{"compound": "tetragonal Sc1 Si1 Y1", "space_group": "#129", "method": "DFT-r2SCAN", "mean density of states in a window of roughly ±0.2 eV centred on EF [states/eV per atom]": 0.766, "ħω_p (directional average) [eV]": 2.337, "intraband plasma frequency ωp (E ∥ ab) [eV]": 2.259, "unscreened plasma frequency along c [eV]": 2.486, "orientationally averaged ρλ figure of merit [10⁻¹⁶ Ω m²]": 26.63, "ρλ figure of merit for basal-plane transport [10⁻¹⁶ Ω m²]": 28.21}
{"compound": "rock salt CdSe", "system": "ε_biax = +1% in the (001) plane", "method": "optB88-vdW", "mean density of states in a window of roughly ±0.2 eV centred on EF [states/eV per atom]": 0.351, "Fermi velocity averaged over the Fermi surface [10⁵ m/s]": 3.827, "E_strained − E_unstrained [meV per atom]": 1.564, "mean biaxial stress (tension positive) [GPa]": 1.118}
{"compound": "Mg2AgAl", "space_group": "P63/mmc", "method": "DFT-HSE06", "mean density of states in a window of roughly ±0.2 eV centred on EF [states/eV per atom]": 0.236}
{"compound": "hexagonal Au1 Ge1 Sc1", "space_group": "#186", "system": "ε = +1% along [112̄0], all other strain components zero", "method": "DFT-r2SCAN", "mean density of states in a window of roughly ±0.2 eV centred on EF [states/eV per atom]": 0.316, "E_strained − E_unstrained [meV per atom]": 1.139, "applied uniaxial stress (σ > 0 for tension) [GPa]": 1.931}
{"compound": "tetragonal ordered W₀.₅Mo₀.₅Si₂", "space_group": "#123", "method": "SCAN+rVV10", "mean density of states in a window of roughly ±0.2 eV centred on EF [states/eV per atom]": 0.067}
{"compound": "PtRh2", "space_group": "P-3m1", "method": "DFT-r2SCAN", "mean density of states in a window of roughly ±0.2 eV centred on EF [states/eV per atom]": 1.538, "Fermi velocity averaged over the Fermi surface [10⁵ m/s]": 4.120, "ħω_p (directional average) [eV]": 8.420, "intraband plasma frequency ωp (E ∥ ab) [eV]": 8.776, "unscreened plasma frequency along c [eV]": 7.660, "orientationally averaged ρλ figure of merit [10⁻¹⁶ Ω m²]": 3.749}
{"compound": "hexagonal Ge1 La2 Ni2 Si1", "space_group": "#187", "method": "DFT-r2SCAN", "mean density of states in a window of roughly ±0.2 eV centred on EF [states/eV per atom]": 0.956, "modulus of rigidity (Hill average) [GPa]": 30.33, "aggregate Young's modulus Y (VRH) [GPa]": 82.11, "C11 [GPa]": 141.0, "C12 [GPa]": 92.60, "C13 [GPa]": 62.12}
{"compound": "trigonal Se4 Te2 Zr3", "space_group": "#156", "method": "optPBE-vdW", "mean density of states in a window of roughly ±0.2 eV centred on EF [states/eV per atom]": 0.224}
{"compound": "tetragonal N4 Ta1 Ti2 Zr1", "space_group": "#139", "system": "keeping the Ti₂TaNbN₄ lattice", "method": "DFT-HSE06", "mean density of states in a window of roughly ±0.2 eV centred on EF [states/eV per atom]": 0.336}
{"compound": "tetragonal Ag2 Cu1 Pt5", "space_group": "#139", "method": "LDA (VWN)", "remark": "doubtful: the k-mesh, or the interpolation on it, may be too coarse", "mean density of states in a window of roughly ±0.2 eV centred on EF [states/eV per atom]": 0.748}
{"compound": "hexagonal Cu1 Pd1", "space_group": "#187", "method": "DFT-HSE06", "mean density of states in a window of roughly ±0.2 eV centred on EF [states/eV per atom]": 0.332, "Fermi velocity averaged over the Fermi surface [10⁵ m/s]": 8.051}
{"compound": "tetragonal C1 N2 Nb4", "space_group": "#119", "method": "SOGGA", "mean density of states in a window of roughly ±0.2 eV centred on EF [states/eV per atom]": 0.460}